TiTaS3Te (P3m1) / PBE / calculated electronic band gap 0.00 eV
In3Ga3PAs5 (Pmm2) / PBEsol / ΔE_f -0.24 eV per atom
ScGaB2N4 (Amm2), +0.5% uniaxial strain along [010] / WC / calculated lowest direct bandgap 1.949 eV
Pb2In2O5 (Ima2) / PBEsol+D3(BJ) / calculated lowest direct bandgap 0.926 eV